Task: estimate the r²SCAN result for an As dangling bond (backed by two Ga) with Se in place of the As near the interface of Al2O3 on As-terminated GaAs(001) (interface 1 (Al2O3 on the upper As-terminated GaAs(001) face), 0.7 Å into the GaAs) (remark: one site in one model; not checked against measurements).
Answer: passivation reaction energy (negative if exothermic) exchanging atoms with trigonal Se and grey As (Fermi level at mid-gap of GaAs) -1.09 eV